r2SCAN+rVV10 run on polar Pca2₁ Hf0.5Zr0.5O2 containing Y on 12.5% of cation sites together with compensating O-site vacancies on 3.12% of O sites, film orientation (111), biaxial strain +2%, alloy model: one Hf14Zr14Y4O62 SQS, domain state: single, tensor axes: 1 = long axis, 3 = P direction from the fluorite reference (remark: not checked against measurements; the polar phase is strongly distorted) finished: elastic constant C11 = 291 GPa, elastic constant C22 = 371 GPa, elastic constant C33 = 375 GPa, elastic constant C23 = 121 GPa, elastic constant C13 = 89 GPa, elastic constant C12 = 113 GPa
HSE06//r2SCAN+rVV10 run on (0001)-oriented GaN with OH (θ = 0.75) and H2O (θ = 0.25) preadsorbed on separate top Ga atoms, plus HCl adsorbed at an areal density of 3.8 × 10¹⁴ cm⁻², reaction HCl(g) → HCl(surface, split or whole), periodic surface cell, 1.05 nm² in area (remark: not checked against measurements; a rebuilt layer, which a real surface needn't reach; the polar slab has an unscreened field; the starting surface has a lower form) finished: mean reaction energy between zero coverage and this coverage = -0.94 eV, mean energy of reaction for raising the coverage from 1.9 per nm² to this value = -0.67 eV
r2SCAN-D4//ωB97X-D3(BJ) run on the reactant complex of the gas-phase oxidative addition PtCl2(CO) + H2O → PtH(OH)Cl2(CO), singlet (remark: not checked against measurements) finished: enthalpy relative to the separated reactants at 298 K = -131.2 kJ mol⁻¹
DFT-HSE06 run on diamond cubic Si (space group Fd-3m), Re on Si's site, charge +1, spin 1, about Td symmetry, nucleus: Re with 4 Si at 2.41 Å, part of the defect and with the most spin (remark: a mean over unlike nuclei or directions) finished: Voronoi spin population of the atom = 1.716 electrons, s-projected spin magnetization within the atom's PAW sphere = 0.027 electrons, site-projected net spin of p character (PAW sphere) = 0.003 electrons, atomic d spin population ρ_d (PAW sphere) = 1.511 electrons
r2SCAN+rVV10 run on SiMe3(OMe) adsorbed on TiN(111), with a full layer of NH in the places of the next N, molecular adsorbate, areal density 1.08 nm⁻² (remark: an idealized termination) finished: Q_Bader(adsorbate), net = -0.01 e, adsorption-induced work function change = -0.18 eV
scalar-relativistic r2SCAN run on isolated neutral Be–Au atom pair, b = 0 trajectory on the lowest electronic state found, as a function of relative translational energy (remark: not checked against measurements) finished: classical turning point at 1 eV = 1.504 Å, classical turning point at 3 eV = 1.425 Å, classical turning point at 10 eV = 1.262 Å, classical turning point at 30 eV = 1.058 Å, classical turning point at 100 eV = 0.816 Å, classical turning point at 300 eV = 0.596 Å
r2SCAN+rVV10 run on α-PbO2-type TiO2 supercell (8 formula units) containing 1 Ce on the Ti sublattice, stress-free C2 structure (remark: not checked against measurements; the α-PbO2-type cell is partly reconstructed; the α-PbO2-type cell's phonons weren't tested) finished: mean Ti–X distance (X = bonded atom) = 1.940 Å, effective coordination number (ECoN) of Ti = 5.4, mean Ce–X distance (X = bonded atom) = 2.214 Å, effective coordination number (ECoN) of Ce = 5.8
transition-state theory on rev-vdW-DF2//r2SCAN+rVV10 run on bare W(110), (cyclopentadienyl)tris(dimethylamido)hafnium adsorbed on a full inhibitor layer of trimethoxy(propyl)silane (bound by Si(nPr)(OMe)3 → SiC5H13O2* + CH2O* + ½ H2; 2.0 per nm²), less one molecule per cell,, 1.48 nm² cell, gas at 10 Pa (remark: not checked against measurements; the reference layer relaxed to a lower form; with estimated vibrations) finished: log10 θ_eq of the intact molecule at 250 °C, neglecting reactions = -4.2
r2SCAN+rVV10 run on SiMeCl3 adsorbed on β-Si3N4(0001) with 6.0 NH2 and 6.0 NH per nm², coverage 0.67 per nm², intact (remark: not checked against measurements) finished: adsorbate binding energy E_b (more negative = stronger binding) = -0.44 eV
optB88-vdW//r2SCAN+rVV10 run on a-SiO2 with an OH site density of 4.1 sites/nm², reaction O-H* + butanal → O-(butanal·H)*, 1.45 nm² of surface per supercell (remark: not checked against measurements; one patch of a glass that a learned potential made; the slab has a lower form) finished: final-state energy with products adsorbed, relative to reactants at infinite separation = -0.81 eV
ωB97M-V//r2SCAN+rVV10 run on clean rutile TiO2(110) surface, reaction Ti(hfac)2* + Hhfac(g) → Ti(hfac)3* + H* (on O) at a top Ti atom (originally bonded to 5 O), periodic surface cell, 1.15 nm² in area (remark: not checked against measurements; a state may be metastable; crowded by its periodic images; sensitive to the slab's thickness) finished: reaction energy of ligand uptake = -0.73 eV
RPBE//rev-vdW-DF2 run on reaction Si(CH3)(OCH(CH2N(CH3)2)(CH3))* → SiOCH(CH2N(CH3)2)(CH3)* + CH3* on Ni(111) (remark: not checked against measurements) finished: reaction energy for separately adsorbed reactants and products = 0.37 eV
DFT (LDA) run on perovskite SrTiO3:Ca (1 Ca_Sr per 8 f.u.), space group P-4m2, zero stress, pseudocubic axes with a ≤ b ≤ c (remark: not checked against measurements) finished: unit cell parameter a = 3.833 Å, unit-cell dimension b = 3.833 Å, lattice parameter c = 3.865 Å, cell volume per formula unit = 56.80 Å³, mean bridging-anion bond angle between neighbouring octahedra = 167.4 degrees
r2SCAN+rVV10 run on clean (001)-oriented slab of monoclinic HfO2, etch step CF4(g) → CF3 (on 1 Hf and 1 O) + F (on 2 Hf) (CF4 breaking its C-F bond), periodic surface cell, 1.06 nm² in area (remark: not checked against measurements; the surface is metastable, as it has a lower form) finished: adsorption energy E_ads prior to reaction, with negative values for exothermic adsorption = -0.39 eV, reaction energy from the separated reactants to the product = -3.05 eV
transition-state theory on ωB97M(2)//ωB97M-V run on the gas-phase reaction BH3 → BH + H2 (remark: not checked against measurements) finished: common logarithm of the unimolecular rate coefficient in the high-pressure limit (s⁻¹), 200 °C = -25.8, common logarithm of the unimolecular rate coefficient in the high-pressure limit (s⁻¹), 300 °C = -18.7, common logarithm of the unimolecular rate coefficient in the high-pressure limit (s⁻¹), 400 °C = -13.7
HSE06-D3(BJ)//r2SCAN+rVV10 run on a-Al2O3 with an OH site density of 7.2 sites/nm², 1,3-dimethylimidazol-2-ylidene adsorbed, 1.11 nm² of surface per supercell (remark: not checked against measurements; one patch of a glass that a learned potential made; the slab has a lower form) finished: energy of molecular adsorption, with negative values meaning bound = -1.88 eV